Computed values

Compound & Symmetry & Functional & Result \\
\hline
Rb2PuBr4Cl2 & C2/m, monoclinic & r2SCAN+rVV10 & electron mass (along c) 13 m_e \\
Zn2MnSe3 & Cc & r²SCAN & electron mass (along [101]) 0.22 m_e; electron mass (along [10−1]) 0.23 m_e; electron mass (along b) 0.24 m_e \\
Na4B2O5 & C2/c, monoclinic & r²SCAN & electron mass (at 6° from the normal to the ab plane) 0.50 m_e; electron mass (across that direction) 0.56 m_e \\
alpha-CdSO4 & - & r²SCAN & electron mass (along a) 0.41 m_e; electron mass (along b) 0.47 m_e; electron mass (along c) 0.47 m_e \\
Sr2Co2O5 & C2, monoclinic & r2SCAN+U & electron mass (along b) 13 m_e; electron mass (at 4° from c) 24 m_e; electron mass (at 4° from the normal to the bc plane) 44 m_e \\
Cs5BiMo4O16 & C2/c, monoclinic & r²SCAN & electron mass (along [101]) 1.2 m_e; electron mass (at 15° from [10−1]) 8.4 m_e \\
KRhO2 & R-3m, rhombohedral & r²SCAN & electron mass (in the ab plane) 1.2 m_e; electron mass (along c) 1.9 m_e \\
LiHI & C2/m, monoclinic & r2SCAN+rVV10 & electron mass (at 7° from [10−1]) 0.97 m_e; electron mass (across that direction) 0.45 m_e \\
K2LiCoCl6 & P-3m1, trigonal & r2SCAN+U+rVV10 & electron mass (in the ab plane) 1.6 m_e; electron mass (along c) 22 m_e \\
SiTe2 & P21/c, monoclinic & r2SCAN+rVV10 & electron mass (at 10° from the normal to the bc plane) 0.52 m_e; electron mass (along b) 0.72 m_e; electron mass (at 10° from c) 0.94 m_e \\
ordered Cs0.5Rb0.5S & Pnma, orthorhombic & r2SCAN+rVV10 & electron mass (along b) 0.30 m_e; electron mass (along a) 1.4 m_e; electron mass (along c) 3.0 m_e \\
Ge2ON2 & Imm2, orthorhombic & r²SCAN & electron mass (along a) 0.28 m_e; electron mass (along c) 0.38 m_e; electron mass (along b) 0.38 m_e \\
C9H12ClN3O4 & P-1 & r2SCAN+rVV10 & electron mass (at 26° from the normal to the bc plane) 2.8 m_e; electron mass (at 10° from [1−10]) 7.3 m_e \\
Cu2AlF6 & Pnnm & r²SCAN & electron mass (along c) 9.1 m_e \\
BaSm2ZnO5 & Pnma, orthorhombic & r²SCAN & electron mass (along b) 0.79 m_e; electron mass (along c) 0.97 m_e; electron mass (along a) 3.5 m_e \\
ordered Mg0.5Hg0.5S & I-42d, tetragonal & r²SCAN & electron mass (in the ab plane) 0.22 m_e; electron mass (along c) 0.24 m_e \\
Ba8P5I & I-4, tetragonal & r2SCAN+rVV10 & electron mass (in the ab plane) 1.0 m_e; electron mass (along c) 0.33 m_e \\
SrPb2CrF8 & P-1, triclinic & r2SCAN+U & electron mass (at 22° from [1−10]) 0.73 m_e; electron mass (at 15° from [101]) 0.80 m_e; electron mass (at 29° from [110]) 1.1 m_e \\
MnP4O11 & P21/c, monoclinic & r2SCAN+U & electron mass (at 5° from the normal to the bc plane) 0.53 m_e; electron mass (along b) 0.55 m_e; electron mass (at 5° from c) 0.61 m_e \\
CuGa2O(SeO3)3 & Pmna & r²SCAN & electron mass (along a) 5.9 m_e \\
Rb2LiNp3S8 & P1 & r2SCAN+rVV10 & electron mass (at 9° from a) 1.2 m_e; electron mass (at 12° from the normal to the ac plane) 7.6 m_e \\
Cs3PbIn3Br8 & R-3m, rhombohedral & r2SCAN+rVV10 & electron mass (in the ab plane) 0.42 m_e; electron mass (along c) 1.1 m_e \\
Ge2S5 & P-1, triclinic & r2SCAN+rVV10 & electron mass (at 19° from [101]) 0.46 m_e; electron mass (at 3° from [10−1]) 1.1 m_e; electron mass (at 10° from b) 1.8 m_e \\
NaMg4As3 & R-3m, rhombohedral & r²SCAN & electron mass (in the ab plane) 0.20 m_e; electron mass (along c) 0.51 m_e \\